DFT results

r²SCAN+rVV10 run on amorphous TiO2 at a coverage of 4.1 OH/nm² after conversion of one O-H* site to O-Ru(CO)3(tmm·H)* by Ru(tmm)(CO)3 with no gaseous byproduct, H2 adsorbed, lateral cell area: 1.46 nm² (remark: one patch of a glass that a learned potential made) finished: nearest-neighbor distance from the molecule's H to surface Ti = 2.74 angstrom, total Bader charge of the adsorbed molecule = 0.00 e
r²SCAN+rVV10 run on pristine (100) surface of TiN, H2 adsorbed on a full inhibitor layer of pyridine (bound by pyridine → C5H4N* + ½ H2; 4.5 per nm²), lateral cell area: 1.78 nm² finished: nearest-neighbor distance from the molecule's H to surface Ti = 2.16 angstrom, total Bader charge of the adsorbed molecule = -0.03 e